DFT results

When the reaction Mo(PhEt)2 → C16H19Mo* + H* (by C-H scission; Mo(PhEt)2 = bis(ethylbenzene)molybdenum) at a full inhibitor layer of ethanol (bound by EtOH → C2H5O* + ½ H2; 5.9 per nm²), less one molecule per cell, on clean Mo(110) (1.54 nm² cell) is calculated with rev-vdW-DF2//r2SCAN+rVV10 (remark: not checked against measurements; an unconfirmed saddle; the inhibitors move aside, over an unknown barrier; the reference layer relaxed to a lower form), the energy of the transition state with respect to the separated reactants is 0.51 eV, the Ea from the adsorbed state is 1.15 eV and the shift of the transition-state energy by the inhibitor, inhibited less uninhibited surface, each at its best site is 3.60 eV. We ran rev-vdW-DF2//r2SCAN+rVV10 on the etch step (*Si)SiCl3 + Cl(g) → *Si• + SiCl4(g) (Cl• breaking the last Si-Si back bond; once the site has reacted with 2 HCl) on Si(100) 2×1 with both atoms of every dimer bearing one H (1.18 nm² cell) (remark: r2SCAN+rVV10 missed its lab check on barriers; a barrierless path may exist; its electronic state is in doubt; semilocal DFT tends to lower or remove radicals' barriers; the saddle covers only a later part of the step; without the halogen atom's spin-orbit coupling) and found that its ETS − E_separated reactants is -1.21 eV. We ran r2SCAN+rVV10 on the reaction O-H* + Ru(tmm)(CO)3 → O-Ru(CO)3(tmm·H)* (Ru(tmm)(CO)3 = tricarbonyl(trimethylenemethane)ruthenium) at a full inhibitor layer of butanal (bound by butanal + H* → C4H9O*; 3.0 per nm²), less one molecule per cell, on hydroxylated monoclinic ZrO₂(1̄11) with 4.5 bridging OH nm⁻² (1.33 nm² cell) (remark: not checked against measurements; from a constrained structure, not a true saddle; the true top may be higher) and found that its energy of the transition state with respect to the separated reactants is 0.16 eV, its Ea from the adsorbed state is 1.14 eV and its shift of the transition-state energy by the inhibitor, inhibited less uninhibited surface, each at its best site is -0.06 eV. When the reaction HfCp(NMe2)3 → C11H22HfN3* + H* (by C-H scission; HfCp(NMe2)3 = (cyclopentadienyl)tris(dimethylamido)hafnium) at a full inhibitor layer of butanoic acid (bound by nPrCOOH → C4H7O2* + ½ H2; 6.3 per nm²), less one molecule per cell, on clean Ru(0001) (1.57 nm² cell) is calculated with rev-vdW-DF2//r2SCAN+rVV10 (remark: not checked against measurements; from a constrained structure, not a true saddle), the energy of the transition state with respect to the separated reactants is 4.98 eV, the Ea from the adsorbed state is 5.49 eV and the shift of the transition-state energy by the inhibitor, inhibited less uninhibited surface, each at its best site is 7.31 eV. When the reaction [C4H10O3Si]H* + Ru(EtCp)2 → [C4H10O3Si]Ru(EtCp)* + EtCpH (Ru(EtCp)2 = bis(ethylcyclopentadienyl)ruthenium) at a full inhibitor layer of butyltrihydroxysilane (bound by Si(nBu)(OH)3 → SiC4H11O3* + H*; 2.8 per nm²), less one molecule per cell, on amorphous SiO₂ with a methylated surface, used as a model of SiOCH, having 2.8 Si-CH₃ and 1.4 OH per square nanometer (1.45 nm² cell) is calculated with optB88-vdW//r2SCAN+rVV10 (remark: not checked against measurements; an unconfirmed saddle; one patch of a glass that a learned potential made; the slab may have a lower form), the energy of the transition state with respect to the separated reactants is 0.47 eV and the Ea from the adsorbed state is 1.66 eV. We ran r2SCAN+rVV10 on the reaction Hf(NMe2)4 → C8H23HfN4* + H* (by C-H scission; Hf(NMe2)4 = tetrakis(dimethylamido)hafnium) at a full inhibitor layer of 1,3-diisopropylimidazol-2-ylidene (bound by IiPr → C9H15N2* + ½ H2; 1.3 per nm²), less one molecule per cell, on clean W(110) (1.48 nm² cell) (remark: not checked against measurements; an unconfirmed saddle) and found that its energy of the transition state with respect to the separated reactants is -2.54 eV, its Ea from the adsorbed state is 0.35 eV and its shift of the transition-state energy by the inhibitor, inhibited less uninhibited surface, each at its best site is 1.08 eV. We ran r2SCAN on r2SCAN+rVV10 geometries on the reaction Si-O + HF → Si-F + H-O of one molecule with one Si-O bond in amorphous SiO2 with one OH group to six Si (modelled as Si36O75H6) (at one 1.64 Å bond picked for a low transition state, with the attacked Si bonded to 4 O, and the leaving O to 2 Si at an angle of 120° to the bond) (remark: barely checked against measurements; the glass is a bond-switching model; probably about 0.2 eV too low, to judge by coupled cluster on molecules; counted from a lower form of the glass) and found that its transition state energy ETS (referenced to the free gas and pristine glass) is 0.64 eV. We ran optB88-vdW//r2SCAN+rVV10 on the reaction C6H6N* + H2O → aniline + OH* at a full inhibitor layer of aniline (bound by aniline + OH* → C6H6N* + H2O; 3.6 per nm²) on wurtzite CoO(0001) with 5.7 bridging OH per nm² (a model of cobalt's native oxide) (1.40 nm² cell) (remark: r2SCAN+rVV10 missed its lab check on layers' densities and losses; this method nearly closes the oxide's gap) and found that its energy of the transition state with respect to the separated reactants is -0.59 eV, its reaction energy to the adsorbed products, relative to the separated reactants is -0.63 eV, its E(separated products) − E(separated reactants) is 0.50 eV, its annealed-surface reaction energy, separated reactants to separated products is 0.13 eV and its energy cost of desorbing the volatile by-product is 1.12 eV. When the reaction RuO4 → RuO4* (in which the surface's Si-N bond parts) at a full inhibitor layer of benzotriazole (bound by benzotriazole + NH2* → C6H4N3* + NH3; 3.4 per nm²) on a-Si₃N₄ surface bearing 4.3 NH₂ groups and 4.3 NH groups per nm² (1.16 nm² cell) is calculated with HSE06-D3(BJ)//r2SCAN+rVV10 (remark: not checked against measurements; a structure isn't fully relaxed; from a constrained structure, not a true saddle; its edge-sharing tetrahedra may be unusually reactive; one patch of a glass that a learned potential made; the slab has a lower form), the energy of the transition state with respect to the separated reactants is 2.22 eV, the Ea from the adsorbed state is 2.87 eV and the shift of the transition-state energy by the inhibitor, inhibited less uninhibited surface, each at its best site is 1.67 eV. When the reaction RuO4 → RuO3* + O* at a full inhibitor layer of pyrrole (bound by pyrrole → C4H4N* + ½ H2; 4.0 per nm²) on clean Cu(111) (1.48 nm² cell) is calculated with optB88-vdW//r2SCAN+rVV10 (remark: not checked against measurements; its electronic state is in doubt; the inhibitors move aside, over an unknown barrier), the energy of the transition state with respect to the separated reactants is -1.34 eV, the Ea from the adsorbed state is 1.18 eV and the shift of the transition-state energy by the inhibitor, inhibited less uninhibited surface, each at its best site is 0.56 eV. We ran rev-vdW-DF2//r2SCAN+rVV10 on the reaction C4H12NSi* + H2O → C4H13NOSi + H* at a full inhibitor layer of bis(dimethylamino)dimethylsilane (bound by SiMe2(NMe2)2 → SiC4H12N* + C2H6N*; 1.1 per nm²) on bare TiN(100) (1.78 nm² cell) (remark: r2SCAN+rVV10 missed its lab check on layers' densities and losses; from a constrained structure, not a true saddle; its electronic state is in doubt) and found that its energy of the transition state with respect to the separated reactants is 1.72 eV. We ran HSE06-D3(BJ)//r2SCAN+rVV10 on the reaction O-[C5H13O2Si]* + Hf(NEtMe)4 → O-Hf(NEtMe)3* + [C5H13O2Si]NEtMe* (Hf(NEtMe)4 = tetrakis(ethylmethylamido)hafnium) at a full inhibitor layer of trimethoxy(propyl)silane (bound by Si(nPr)(OMe)3 + H* → SiC5H13O2* + CH4O; 2.5 per nm²), less one molecule per cell, on amorphous HfO₂ with 6.7 OH/nm² (1.19 nm² cell) (remark: not checked against measurements; an unconfirmed saddle; one patch of a glass that a learned potential made) and found that its energy of the transition state with respect to the separated reactants is 0.83 eV. We ran rev-vdW-DF2//r2SCAN+rVV10 on the reaction O-H* + Hf(MeCp)2Me(OMe) → O-Hf(MeCp)2Me* + MeOH (Hf(MeCp)2Me(OMe) = methoxo(methyl)bis(methylcyclopentadienyl)hafnium) on amorphous Al₂O₃ with 7.2 OH/nm² (2.22 nm² cell) (remark: r2SCAN+rVV10 missed its lab check on barriers; a lower path may exist; one patch of a glass that a learned potential made; the slab has a lower form) and found that its energy of the transition state with respect to the separated reactants is -0.52 eV. We ran r2SCAN+rVV10 on the reaction aniline → C6H6N* + H* (by C-H scission) on bare TiSi₂(001) in the C54 phase (1.57 nm² cell) (remark: this method missed its lab check on barriers; the slab has a lower form) and found that its energy of the transition state with respect to the separated reactants is -0.37 eV. When the reaction O-H* + Ru(tmm)(CO)3 → O-Ru(CO)3(tmm·H)* (Ru(tmm)(CO)3 = tricarbonyl(trimethylenemethane)ruthenium) at a full inhibitor layer of (dimethylamino)trimethylsilane (bound by SiMe3(NMe2) + H* → SiC3H9* + C2H7N; 3.4 per nm²) on amorphous InGaZnO4 with 6.9 OH per nm² (1.16 nm² cell) is calculated with HSE06-D3(BJ)//r2SCAN+rVV10 (remark: not checked against measurements; a surface atom is drawn up, over an unknown barrier; from a constrained structure, not a true saddle; one patch of a glass that a learned potential made; the slab has a lower form), the energy of the transition state with respect to the separated reactants is 3.16 eV, the Ea from the adsorbed state is 3.62 eV and the shift of the transition-state energy by the inhibitor, inhibited less uninhibited surface, each at its best site is 2.81 eV. When the reaction [C4H9O3P]H* + Hf(NMe2)4 → [C4H9O3P]Hf(NMe2)3* + HNMe2 (Hf(NMe2)4 = tetrakis(dimethylamido)hafnium) at a full inhibitor layer of butylphosphonic acid (bound by BuPO3H2 + OH* → PC4H10O3* + H2O; 5.6 per nm²) on Cu₂O(100) with a bridging OH density of 5.6 nm⁻², as a model of the native oxide on Cu (1.43 nm² cell) is calculated with optB88-vdW//r2SCAN+rVV10 (remark: not checked against measurements; from a constrained structure, not a true saddle), the energy of the transition state with respect to the separated reactants is 4.90 eV and the Ea from the adsorbed state is 5.65 eV. We ran HSE06-D3(BJ)//r2SCAN+rVV10 on the reaction MoCl5 → MoCl4* + Cl* at a full inhibitor layer of 3-hexyne (bound by hexyne + H* → C6H11*; 2.7 per nm²), less one molecule per cell, on amorphous MoO₃ slab with a surface OH density of 4.1 per nm², modeling the native oxide on molybdenum (1.46 nm² cell) (remark: not checked against measurements; its electronic state is in doubt; one patch of a glass that a learned potential made; the top may be a constrained point on the way into the layer) and found that its energy of the transition state with respect to the separated reactants is -0.28 eV, its Ea from the adsorbed state is 0.26 eV and its shift of the transition-state energy by the inhibitor, inhibited less uninhibited surface, each at its best site is 0.15 eV. When the reaction Si-H + NH3 → Si-NH2 + H2 of one molecule with one Si-H bond in hydrogenated amorphous silicon carbonitride (SiCN:H) with 39% H (modelled as Si36N22C28H54) (at one 1.49 Å bond picked for a low transition state, with the attacked Si bonded to 1 H, 1 N and 2 C, and the leaving H to 1 Si) is calculated with PBE0-D3(BJ) on r2SCAN+rVV10 geometries (remark: barely checked against measurements; the glass is a bond-switching model; probably about 0.2 eV too low, to judge by coupled cluster on molecules; the highest of 2 saddles), the transition state energy ETS (referenced to the free gas and pristine glass) is 0.98 eV and the barrier height from the molecule's lowest-energy configuration adjacent to the bond is 1.58 eV. When the reaction O-H* + Ru(EtCp)2 → O-Ru(EtCp)* + EtCpH (Ru(EtCp)2 = bis(ethylcyclopentadienyl)ruthenium) at a full inhibitor layer of (dimethylamino)trimethylsilane (bound by SiMe3(NMe2) + H* → SiC3H9* + C2H7N; 2.7 per nm²) on amorphous WO₃ with an OH density of 4.1 nm⁻², as a model of native W oxide (1.46 nm² cell) is calculated with r2SCAN+rVV10 (remark: not checked against measurements; a higher saddle may lie on the way; an unconfirmed saddle; one patch of a glass that a learned potential made), the energy of the transition state with respect to the separated reactants is 2.75 eV, the Ea from the adsorbed state is 3.42 eV and the shift of the transition-state energy by the inhibitor, inhibited less uninhibited surface, each at its best site is 2.87 eV. When the reaction Si-Si + NH3 → Si-NH2 + H-Si of one molecule with one Si-Si bond in a-SiOₓ (x = 1.5, Si₄₄O₆₆ model) (at one 2.42 Å bond picked for a low transition state, with the attacked Si bonded to 2 O and 2 Si, and the leaving Si to 2 O and 2 Si at angles of 101°, 105° and 125° to the bond) is calculated with r2SCAN+rVV10 (remark: barely checked against measurements; the glass is a bond-switching model; probably about 0.2 eV too low, to judge by coupled cluster on molecules; the search may have missed a lower form), the transition state energy ETS (referenced to the free gas and pristine glass) is 1.78 eV. We ran r2SCAN on r2SCAN+rVV10 geometries on the reaction Si-CH3 + H2O → Si-OH + CH4 of one molecule with one Si-CH3 bond in organosilicate glass (SiCOH) with two methyl groups to three Si (modelled as Si27C18O45H54) (at one 1.83 Å bond picked for a low transition state, with the attacked Si bonded to 3 O and 1 C, and the leaving C to 3 H and 1 Si at angles of 111°, 111° and 111° to the bond) (remark: barely checked against measurements; the glass is a bond-switching model; probably about 0.2 eV too low, to judge by coupled cluster on molecules) and found that its transition state energy ETS (referenced to the free gas and pristine glass) is 1.71 eV and its barrier height from the molecule's lowest-energy configuration adjacent to the bond is 1.93 eV. We ran optB88-vdW//r2SCAN+rVV10 on the reaction Hf(NMe2)4 → C8H23HfN4* + H* (by C-H scission; Hf(NMe2)4 = tetrakis(dimethylamido)hafnium) at a full inhibitor layer of bis(dimethylamino)dimethylsilane (bound by SiMe2(NMe2)2 → SiC6H17N2* + ½ H2; 1.2 per nm²) on clean Pt(111) (1.67 nm² cell) (remark: not checked against measurements; an unconfirmed saddle; other bonds change too) and found that its energy of the transition state with respect to the separated reactants is -0.63 eV, its Ea from the adsorbed state is 0.68 eV and its shift of the transition-state energy by the inhibitor, inhibited less uninhibited surface, each at its best site is 2.28 eV.